Compound & Space group & Theory & Result \\
\hline
monoclinic La$_{6}$Ge$_{2}$SeS$_{3}$ & C2 & PET-OMAD-S (machine-learned potential) & shear modulus (Hill average) 20.10 GPa; Young's modulus (Hill average) 55.10 GPa; highest zone-centre vibration of the computed cell 227.5 cm⁻¹; energy of mixing from La3GeSe2 and La3GeS2 in the Immm structure 0.381 meV/atom; Poisson's ratio (Hill average) 0.370; longitudinal speed of sound in a polycrystal 4.061 km/s \\
rhombohedral LiLaTe$_{2}$ & R$\bar{3}$m & PET-MAD-S 1.6 (machine-learned potential) & shear modulus (Hill average) 16.42 GPa; Young's modulus (Hill average) 42.02 GPa; elastic constant C11 60.36 GPa; elastic constant C12 21.21 GPa; elastic constant C13 15.49 GPa; elastic constant C33 61.08 GPa \\
rhombohedral LiCdSeI & R3m & PET-OMat-S (machine-learned potential) & shear modulus (Hill average) 9.86 GPa; Young's modulus (Hill average) 26.35 GPa; elastic constant C11 48.44 GPa; elastic constant C12 23.42 GPa; elastic constant C13 15.14 GPa; elastic constant C33 40.00 GPa \\
monoclinic SnSi$_{4}$ & C2/m & r²SCAN & shear modulus (Hill average) 56.55 GPa; Young's modulus (Hill average) 137.9 GPa; Poisson's ratio (Hill average) 0.219; Vickers hardness (empirical estimate) 8.539 GPa; longitudinal speed of sound in a polycrystal 6.813 km/s \\
orthorhombic BaSeBr & Immm & GGA-PBEsol & shear modulus (Hill average) 5.90 GPa; Young's modulus (Hill average) 16.37 GPa; Poisson's ratio (Hill average) 0.389; longitudinal speed of sound in a polycrystal 2.633 km/s; transverse speed of sound in a polycrystal 1.124 km/s \\
GeSn4C & Cm & PET-OMAD-S (machine-learned potential) & shear modulus (Hill average) 24.26 GPa; Young's modulus (Hill average) 64.28 GPa; Poisson's ratio (Hill average) 0.325; longitudinal speed of sound in a polycrystal 3.901 km/s; transverse speed of sound in a polycrystal 1.988 km/s; elastic Debye temperature 226.2 K \\
rhombohedral In$_{7}$P$_{5}$As$_{2}$ & R3m & SevenNet-l3i5+D3(BJ) (machine-learned potential) & shear modulus (Hill average) 31.68 GPa; Young's modulus (Hill average) 81.71 GPa; elastic constant C11 111.9 GPa; elastic constant C12 44.77 GPa; elastic constant C13 39.11 GPa; elastic constant C33 112.4 GPa \\
Ga2Al2BN5 & Imm2 & MACE-MPA-0 (machine-learned potential) & shear modulus (Hill average) 96.19 GPa; Young's modulus (Hill average) 249.3 GPa; Poisson's ratio (Hill average) 0.296; Vickers hardness (empirical estimate) 14.53 GPa; longitudinal speed of sound in a polycrystal 8.524 km/s; transverse speed of sound in a polycrystal 4.590 km/s \\
tetragonal HfNiSi$_{2}$ & P4/nmm & PET-OMat-S (machine-learned potential) & shear modulus (Hill average) 86.61 GPa; Young's modulus (Hill average) 215.6 GPa; elastic constant C11 236.1 GPa; elastic constant C12 93.42 GPa; elastic constant C13 97.85 GPa; elastic constant C33 217.0 GPa \\
rhombohedral NaNbO$_{2}$ & R3m & PET-OMat-S (machine-learned potential) & shear modulus (Hill average) 92.72 GPa; Young's modulus (Hill average) 229.7 GPa; elastic constant C11 350.4 GPa; elastic constant C12 89.52 GPa; elastic constant C13 34.89 GPa; elastic constant C33 309.6 GPa \\
triclinic BaSrB$_{2}$O$_{5}$ & P1 & GGA-PBEsol & shear modulus (Hill average) 25.81 GPa; Young's modulus (Hill average) 68.97 GPa; Poisson's ratio (Hill average) 0.336; longitudinal speed of sound in a polycrystal 5.007 km/s; transverse speed of sound in a polycrystal 2.487 km/s \\
Sn3NO4F3 & R3 & GGA-PBEsol & shear modulus (Hill average) 4.29 GPa; Young's modulus (Hill average) 11.58 GPa; elastic constant C11 21.59 GPa; elastic constant C12 12.01 GPa; elastic constant C13 3.33 GPa \\